{"compound": "C₇H₈N₂OS", "space_group": "P2₁/c", "method": "r2SCAN+rVV10", "distance to the convex hull [meV/atom]": 228, "cohesion energy [eV atom⁻¹]": 4.76, "calculated density [g/cm3]": 1.51}